At the r2SCAN level, SnTe₃ [P2₁/m, #11] shows a formation energy per atom of -0.08 eV/atom.

At the r2SCAN level, La₂PtCu [Pmc2₁, #26] shows a calculated E_gap of 0.00 eV.